PBEsol on HSE06 geometries predicts that N on a lattice site next to B on a lattice site in c-Si (charge -1, spin 1/2, about C3v symmetry, nucleus: Si with 4 Si at 2.36 to 2.39 Å, 8.16 Å from the atom with the most spin, mean of 6 alike) (remark: sensitive to the k-mesh) has a net unpaired spin inside the atomic Voronoi polyhedron of 0.004 electrons.